First-principles data

Within r2SCAN meta-GGA, CuAu4ZnAl2 (R-3m) is found to have an interband contribution to ε2 at 3 eV of 11 and an interband contribution to ε2 at 5 eV of 3.6. Within r2SCAN meta-GGA, Ga2IrSc4Zn (#166) is found to have a number of electrons in occupied 4s states per Ga atom of 1.3, a DOS-weighted average of E − EF over occupied Ga 4s states of -6.91 eV, a number of electrons in occupied 4p states per Ga atom of 2.8 and a DOS-weighted average of E − EF over occupied Ga 4p states of -2.62 eV. Within r²SCAN+rVV10, BaLa2Se4 (Pnma) is found to have a shortest La–Se distance of 2.92 Å and a shortest Ba–Se distance of 3.31 Å. Within r2SCAN meta-GGA, Ce3N2Te2 (#12) is found to have a net magnetic moment μ of 0.3 μB/atom. Within r2SCAN meta-GGA, Ba3ScSb2O9 (P-3m1) is found to have an interband contribution to ε2 at 0.5 eV of 0.00, an interband contribution to ε2 at 0.75 eV of 0.00, an interband contribution to ε2 at 1 eV of 0.00, an interband contribution to ε2 at 1.25 eV of 0.00, an interband contribution to ε2 at 1.5 eV of 0.20 and an interband contribution to ε2 at 2 eV of 1.6. Fe5MnNi6 (#65) was studied in r2SCAN meta-GGA, where its local magnetic moment on Mn equals 3.52 μ_B. Within r²SCAN+rVV10, InMgTe2 (#166) is found to have a main component Vzz of the EFG tensor at Mg of 0.00 ×10²¹ V/m², a main component Vzz of the EFG tensor at In of -0.20 ×10²¹ V/m², an EFG asymmetry parameter η at the In site of 0.00, a modulus of the indium nuclear quadrupole coupling e²Qq/h of 3.70 MHz, a highest-frequency In NQR line of 0.617 MHz and a main component Vzz of the EFG tensor at Te of 6.33 ×10²¹ V/m². O14Ti11 (#2) was studied in r²SCAN+U shifted to the HSE06 gap, where its computed onset energy in excess of the band gap Eg equals 0.16 eV, its threshold energy for direct absorption of 10 per micrometer equals 1.05 eV, its direct contribution to the absorption coefficient at 589 nm equals 60 per μm and its ideal PCE at 0.5 μm absorber thickness (direct transitions only) equals 24.9 %. V2Fe3Co4 (C2/m) was studied in r2SCAN meta-GGA, where its number of electrons in occupied 3d states per V atom equals 4.0, its DOS-weighted average of E − EF over occupied V 3d states equals -2.50 eV, its number of electrons in occupied 3d states per Fe atom equals 6.7, its DOS-weighted average of E − EF over occupied Fe 3d states equals -3.18 eV, its number of electrons in occupied 3d states per Co atom equals 7.7 and its DOS-weighted average of E − EF over occupied Co 3d states equals -3.12 eV. C2Dy7I12O (#2) was studied in r²SCAN+rVV10, where its number of electrons in occupied 5p states per I atom equals 5.3 and its occupied I 5p band centre relative to the VBM equals -3.90 eV. Ir2PtTi (#123) was studied in r2SCAN meta-GGA, where its main component Vzz of the EFG tensor at Ti equals -0.85 ×10²¹ V/m², its EFG asymmetry parameter η at the Ti site equals 0.00, its modulus of the titanium nuclear quadrupole coupling e²Qq/h equals 5.06 MHz and its highest-frequency Ti NQR line equals 1.08 MHz. Br9Rb3Ti2 (#36) was studied in r²SCAN+U+rVV10, where its magnetic polarization J equals 0.053 T. AsCr2O6Tc (#1) was studied in r²SCAN+U shifted to the HSE06 gap, where its computed onset energy in excess of the band gap Eg equals 0.14 eV, its threshold energy for direct absorption of 10 per micrometer equals 2.26 eV, its direct contribution to the absorption coefficient at 589 nm equals 2.8 per μm and its ideal PCE at 0.5 μm absorber thickness (direct transitions only) equals 20.0 %. Ag2Al3NiScZr2 (#38) was studied in r2SCAN meta-GGA, where its Sc-3d N(EF) per eV per Sc atom equals 1.08, its Zr-4d N(EF) per eV per Zr atom equals 1.53, its Ni-3d N(EF) per eV per Ni atom equals 0.33, its Ag-4d N(EF) per eV per Ag atom equals 0.11 and its Al-3p N(EF) per eV per Al atom equals 0.34. Within r²SCAN+rVV10, Br3Cl4Nb3S (#156) is found to have an average QTAIM atomic volume of Nb of 13.4 Å^3, an average QTAIM atomic volume of S of 24.3 Å^3, an average QTAIM atomic volume of Br of 28.6 Å^3 and an average QTAIM atomic volume of Cl of 26.7 Å^3. Within r²SCAN+rVV10, Cs3PaS8 (#121) is found to have a computed Eg (direct) of 1.92 eV and a computed Eg (with SOC) of 1.66 eV.